rev-vdW-DF2 predicts that CH$_3$OH coadsorbed with acac on Ru(10-15) (acac preadsorbed at 1.8 nm⁻²) (1.69 nm² cell, acac: acetylacetonate) has a nearest surface Ru distance from adsorbate O of 2.20 Å, a C-H bond length of the adsorbed species of 1.10 Å, a C-O bond length of the adsorbed species of 1.45 Å and an O-H bond length of the adsorbed species of 0.99 Å.